Simulation summary

Q: What does GGA-PBEsol give for a (11-20)-oriented film of IrKS₂ (thickness t ≈ 11 Å (ordered-cell indices))?
A: The ionization energy is 3.41 eV.

Task: estimate the GGA-PBEsol result for TiCuTlTe₃ (010) (space group No. 11) (d_slab = 3.9 Å).
Answer: ionization energy 5.34 eV

Task: estimate the r²SCAN result for ordered InAs₀.₂Sb₀.₈ (010) (space group No. 44) (d_slab = 11.4 Å).
Answer: ionization energy 4.79 eV

Q: What does GGA-PBEsol give for the (101) surface of CsCuF3 (space group P4/mbm) (10.0 Å film) (remark: doubtful)?
A: The ionization energy is 5.75 eV.